HSE run on elemental silicon, Au(Si)-O(i), charge 0, spin 1/2, about Cs symmetry, nucleus: Si with 1 O at 1.62 Å, 2 Si at 2.33 Å and 1 Au at 2.42 Å, 3.99 Å from the atom with the most spin (remark: the isotropic part lacks core polarization) finished: smallest-magnitude principal value of the ²⁹Si hyperfine tensor = 12.4 MHz, ²⁹Si hyperfine parameter A_2 (principal values ordered by magnitude) = 12.4 MHz, silicon-29 hyperfine interaction along the principal axis of strongest coupling = 14.6 MHz